First-principles data

HSE06 on r2SCAN geometries run on gallium monoarsenide (GaAs) [No. 216], Al_Ga at the Ga core of the 30° Shockley partial dislocation, Burgers vector 1/6⟨112⟩, line along ⟨110⟩, glide plane (111), core structure: glide set, with its core atoms paired along the line, one defect per 16.0 Å of line (remark: the same calculation in r2SCAN missed its lab check in Si) finished: dislocation binding energy of the defect with charge 0, positive if attractive = 0.04 eV
dielectric-dependent r2SCAN hybrid on r2SCAN geometries run on carborundum (SiC) [No. 216], substitutional Al on the Si site at a perfect screw dislocation, Burgers vector 1/2⟨110⟩, line along ⟨110⟩, core structure: glide set, reconstructed with a double period, one defect per 12.3 Å of line (remark: the same calculation in r2SCAN missed its lab check in Si) finished: dislocation binding energy of the defect with charge -1, positive if attractive = 0.56 eV